Computed values

Compound & Space group & Method & Remark & E$_{form}$ [eV atom⁻¹] & measured \\
\hline
cubic GaS & Fm$\bar{3}$m & PBE+D3(BJ) & - & -0.5 & GaS (P63/mmc): formation enthalpy -194.1 kJ/mol (298 K) \\
trigonal SbAlPAs & P3m1 & DFT-LDA & - & -0.1 & - \\
orthorhombic MnFe$_2$Pt$_2$Pd$_7$ & Pmm2 & PET-OMat-S (machine-learned potential) & - & -0.2 & - \\
Hf3Ge3N8 & R3 & BLYP & doubtful: it includes the strain energy of another functional's geometry & -0.7 & - \\
cubic perovskite LaAlO$_3$ & - & DFT-LDA & doubtful: it includes the strain energy of another functional's geometry & -3.7 & LaAlO3 (perovskite, R-3c): formation enthalpy -1801.6 kJ/mol (298 K) \\
orthorhombic Zn$_2$CdS$_3$ & Cmc2$_1$ & rSCAN & doubtful: it includes the strain energy of another functional's geometry & -0.9 & - \\
monoclinic CaLa$_2$TiO$_6$ & P2$_1$/c & r²SCAN+rVV10 & doubtful: it includes the strain energy of another functional's geometry & -3.7 & - \\
orthorhombic Mo$_3$WS$_8$ & Imm2 & MACE-MPA-0+D3(BJ) (machine-learned potential) & - & -1.0 & - \\
HfAu3 & R-3m & DFT-LDA & doubtful: it includes the strain energy of another functional's geometry & -0.4 & - \\
ScMnNi2P2 & Pmn21 & GGA-PBEsol & - & -0.9 & - \\
tetragonal V$_3$Nb$_2$C$_5$ & I4/mmm & WC & doubtful: it includes the strain energy of another functional's geometry & -0.5 & - \\
hexagonal CuMgS$_2$ & P$\bar{6}$m2 & DFT-LDA & doubtful: it includes the strain energy of another functional's geometry & -0.6 & - \\